We ran r2SCAN meta-GGA on intermetallic Gd3Ag2Al7 (R-3m) and found that its imaginary part of the dielectric constant due to interband transitions at 0.5 eV is 39, its imaginary part of the dielectric constant due to interband transitions at 0.75 eV is 29, its imaginary part of the dielectric constant due to interband transitions at 1 eV is 32, its imaginary part of the dielectric constant due to interband transitions at 1.25 eV is 34, its imaginary part of the dielectric constant due to interband transitions at 1.5 eV is 31 and its imaginary part of the dielectric constant due to interband transitions at 2 eV is 26.
We ran r2SCAN meta-GGA on NbW5 (Cmmm) and found that its imaginary part of the dielectric constant due to interband transitions at 0.5 eV is 24, its imaginary part of the dielectric constant due to interband transitions at 0.75 eV is 22, its imaginary part of the dielectric constant due to interband transitions at 1 eV is 31, its imaginary part of the dielectric constant due to interband transitions at 1.25 eV is 33, its imaginary part of the dielectric constant due to interband transitions at 1.5 eV is 30 and its imaginary part of the dielectric constant due to interband transitions at 2 eV is 24.
When intermetallic TaWPd6 (Pmm2) is calculated with r2SCAN meta-GGA, the imaginary part of the dielectric constant due to interband transitions at 3 eV is 26 and the imaginary part of the dielectric constant due to interband transitions at 5 eV is 8.8.
When intermetallic TiRhGa (P63/mmc) is calculated with r2SCAN meta-GGA, the imaginary part of the dielectric constant due to interband transitions at 3 eV is 13 and the imaginary part of the dielectric constant due to interband transitions at 5 eV is 8.7.
We ran r2SCAN meta-GGA on intermetallic YScCu2 (P4/mmm) and found that its imaginary part of the dielectric constant due to interband transitions at 3 eV is 7.2 and its imaginary part of the dielectric constant due to interband transitions at 5 eV is 8.5.
When copper aluminum silicide (Cu4AlSi) (Cmcm) is calculated with r2SCAN meta-GGA, the imaginary part of the dielectric constant due to interband transitions at 0.5 eV is 99, the imaginary part of the dielectric constant due to interband transitions at 0.75 eV is 45, the imaginary part of the dielectric constant due to interband transitions at 1 eV is 23, the imaginary part of the dielectric constant due to interband transitions at 1.25 eV is 16, the imaginary part of the dielectric constant due to interband transitions at 1.5 eV is 13 and the imaginary part of the dielectric constant due to interband transitions at 2 eV is 15.
When barium nickel tin nitride (Ba2Ni2Sn2N) (C2/m) is calculated with r2SCAN meta-GGA, the imaginary part of the dielectric constant due to interband transitions at 3 eV is 7.7 and the imaginary part of the dielectric constant due to interband transitions at 5 eV is 5.9.
When intermetallic FePdPtAg (P4mm) is calculated with r2SCAN meta-GGA, the imaginary part of the dielectric constant due to interband transitions at 3 eV is 14 and the imaginary part of the dielectric constant due to interband transitions at 5 eV is 4.9.
We ran r2SCAN meta-GGA on hafnium tantalum germanide (HfTaGe) (Pnma) and found that its imaginary part of the dielectric constant due to interband transitions at 3 eV is 14 and its imaginary part of the dielectric constant due to interband transitions at 5 eV is 12.
We ran r2SCAN meta-GGA on Ga2AlSn (R-3m) and found that its imaginary part of the dielectric constant due to interband transitions at 3 eV is 11 and its imaginary part of the dielectric constant due to interband transitions at 5 eV is 2.4.
We ran r2SCAN meta-GGA on calcium rhodium phosphide (CaRh6P4) (P-6m2) and found that its imaginary part of the dielectric constant due to interband transitions at 0.5 eV is 41, its imaginary part of the dielectric constant due to interband transitions at 0.75 eV is 36, its imaginary part of the dielectric constant due to interband transitions at 1 eV is 18, its imaginary part of the dielectric constant due to interband transitions at 1.25 eV is 17, its imaginary part of the dielectric constant due to interband transitions at 1.5 eV is 20 and its imaginary part of the dielectric constant due to interband transitions at 2 eV is 21.
When intermetallic Fe3Cu (Cmmm) is calculated with r2SCAN meta-GGA, the imaginary part of the dielectric constant due to interband transitions at 3 eV is 13 and the imaginary part of the dielectric constant due to interband transitions at 5 eV is 5.5.